Q: What does HSE06 give for CaLaIrCu in P3m1?
A: The frequency of the lowest Γ-point optical mode (negative values denote imaginary frequencies) is 68.38 cm⁻¹.

Q: What does r2SCAN give for Zn₃CoN in P4/mmm (uniaxial [001] strain of +1%)?
A: The frequency of the lowest Γ-point optical mode (negative values denote imaginary frequencies) is -108.1 cm⁻¹.

Task: estimate the rVV10 result for In₄Se₃S in R3m ((0001)-plane biaxial strain: +2%, cell clamped out of plane).
Answer: frequency of the lowest Γ-point optical mode (negative values denote imaginary frequencies) 17.85 cm⁻¹

Task: estimate the r2SCAN result for AlB₄N₅ in I-4 (2 GPa).
Answer: frequency of the lowest Γ-point optical mode (negative values denote imaginary frequencies) 467.4 cm⁻¹, directionally averaged lattice thermal conductivity κ_L at 300 K 181.2 W m-1 K-1, phonon thermal conductivity κ_ph in the plane normal to c at 300 K 181.6 W m-1 K-1, phonon thermal conductivity along the c-axis at 300 K 180.4 W m-1 K-1 and isotropic average of the lattice thermal conductivity tensor at 300 K in the absence of isotopic disorder 197.2 W m-1 K-1

Q: What does rVV10 give for HfTa₂Pt₂S₁₀ in C2/m?
A: The frequency of the lowest Γ-point optical mode (negative values denote imaginary frequencies) is 45.34 cm⁻¹.

Task: estimate the r2SCAN result for Cs₂HgGeSe₄ in I-42m.
Answer: frequency of the lowest Γ-point optical mode (negative values denote imaginary frequencies) 33.42 cm⁻¹, relative permittivity ε_r (electronic contribution, averaged over directions) 5.076, mean long-wavelength refractive index 2.253 and optical birefringence (extraordinary minus ordinary) 0.415

Task: estimate the r2SCAN+rVV10 result for orthorhombic GeS in Pnma (+3% shear, axes [010] and [100]).
Answer: frequency of the lowest Γ-point optical mode (negative values denote imaginary frequencies) 43.55 cm⁻¹

Task: estimate the SG4 result for cubic HgTe in F-43m (uniaxial [111] strain of +2%, laterally clamped).
Answer: frequency of the lowest Γ-point optical mode (negative values denote imaginary frequencies) 103.2 cm⁻¹

Q: What does HSE06 give for In2O3 in Pbcn (-3% biaxial strain in the (010) plane)?
A: The frequency of the lowest Γ-point optical mode (negative values denote imaginary frequencies) is 101.5 cm⁻¹.

Task: estimate the HISS result for SrZn₂In in F-43m (lattice parameters set to SrMg₂In values).
Answer: frequency of the lowest Γ-point optical mode (negative values denote imaginary frequencies) 35.68 cm⁻¹

Q: What does HISS give for L12 MnNi₃ in Pm-3m (uniaxial [001] strain of +2%, laterally clamped) (remark: doubtful: the run may have ended in a false, metastable or unconverged electronic or spin state)?
A: The frequency of the lowest Γ-point optical mode (negative values denote imaginary frequencies) is 204.1 cm⁻¹.

Task: estimate the PBEsol result for Sc₂AgGa in Fm-3m.
Answer: frequency of the lowest Γ-point optical mode (negative values denote imaginary frequencies) 85.69 cm⁻¹

Task: estimate the PBEsol result for CdY₂PbO₆ in R3 (lattice parameters set to CdBi₂PbO₆ values).
Answer: frequency of the lowest Γ-point optical mode (negative values denote imaginary frequencies) 81.94 cm⁻¹

Q: What does Stillinger-Weber (force field) give for wurtzite CdSe in P6₃mc (-2% biaxial strain parallel to (10-10))?
A: The frequency of the lowest Γ-point optical mode (negative values denote imaginary frequencies) is 74.05 cm⁻¹.

Task: estimate the MACE-MPA-0 (machine-learned potential) result for BaMg₂PtAu in I4mm.
Answer: frequency of the lowest Γ-point optical mode (negative values denote imaginary frequencies) 66.91 cm⁻¹

Q: What does PBEsol give for LaNiCuGa in R3m (uniaxial [1-100] strain of -3%)?
A: The frequency of the lowest Γ-point optical mode (negative values denote imaginary frequencies) is 83.58 cm⁻¹.